Calculated properties

r²SCAN-D4//ωB97X-D3(BJ) gives the gas-phase dissociative electron attachment e⁻ + W(CO)4(NCMe) → W(CO)4⁻ + MeCN (NCMe: acetonitrile) (remark: not checked against measurements) a thermodynamic threshold energy at 0 K of -0.44 eV.

PBE0-D3(BJ)//ωB97X-D3(BJ) predicts that the gas-phase dissociative ionization e⁻ + SbH2(NHtBu) → SbH2 + NHtBu⁺ (rearranged) + 2 e⁻ (remark: not checked against measurements) has a thermodynamic threshold energy at 0 K of 7.19 eV.